Calculated properties

Cd2MgSeTe2 (#156), Cl_Se defect, 1 out of 4
functional: DFT (r2SCAN)
lattice constant a: 4.567 Å
lattice constant c: 10.96 Å
mean distance from the doped site to its 4 nearest neighbours: 2.825 Å
change in volume per atom: 1.781 %

CsCl-type GaIr (#221)
functional: DFT (PBE)
lattice constant a: 3.059 Å
density: 15.19 g/cm³
mean distance to the nearest neighbour: 2.649 Å
shortest distance between two atoms: 2.649 Å
experimental value: a = 3.004 Å (CsCl type)